{"formula": "SrPbHfTiO6", "sg": "Pmm2, #25", "case": "[100] axis strained uniaxially by -3.6%", "xc": "GGA-PBEsol", "volume [Å³ per atom]": 13.0}
{"formula": "CuFeMo2O8", "sg": "C2/c", "xc": "PBE+U", "lattice constant a [Å]": 9.345, "lattice constant b [Å]": 11.53, "lattice constant c [Å]": 4.972, "β of the conventional cell [°]": 90.60}
{"formula": "rutile SnO2", "case": "initial symmetry Pnnm", "xc": "MACE-MPA-0 (machine-learned potential)", "bulk modulus [GPa]": 174, "experiment": "bulk modulus = 211.73 GPa (rutile, 298 K, isothermal, Hill average from single-crystal constants, ultrasonic pulse)"}
{"formula": "Bi3V3N8", "sg": "Pm", "case": "-0.8% uniaxial strain along [100]", "xc": "GGA-PBE", "longest distance from Bi to its first shell of neighbours [Å]": 2.310, "mean transverse strain [%]": 0.162}
{"formula": "RbNa7Fe2O6", "sg": "C2/m, #12", "xc": "r²SCAN", "net magnetic moment [μB per atom]": 0.50}
{"formula": "TeSe5", "sg": "C2, #5", "case": "biaxial ε∥ = +0.5%, (010) plane", "xc": "GGA-PBEsol", "longest distance from Se to its first shell of neighbours [Å]": 2.665, "strain normal to the (010) plane [%]": -0.505}
{"formula": "BaSrHf2O6", "sg": "Fm-3m, #225", "xc": "GGA-PBEsol", "bulk modulus [GPa]": 176}
{"formula": "Nb2AlC MAX phase", "sg": "P63/mmc", "case": "-1% biaxial strain in the (11-20) plane", "xc": "GGA-PBE", "density of states within about 0.2 eV of the Fermi level [states/eV per atom]": 0.388}